Simulation summary

At the HSEsol+SOC level, monoclinic Y<sub>4</sub>HfZrN<sub>6</sub> (yttrium hafnium zirconium nitride) (space group C2/m, #12) (-1.2% biaxial strain in the (001) plane) shows a density of states within about 0.4 eV of the Fermi level of 0.154 states/eV per atom, an energy relative to the unstrained cell of 5.628 meV/atom and a mean in-plane stress, positive in tension of -5.857 GPa. According to EAM (force field), tetragonal Ta-Fe-Pt-Pd compound TaFePtPd (space group I-4m2, #119) (-2% biaxial strain in the (001) plane) (remark: doubtful: it relaxed to a cell whose proportions differ from the given one's by over 8%) has a lowest optical phonon at the zone centre (negative if imaginary) of 109.9 cm⁻¹.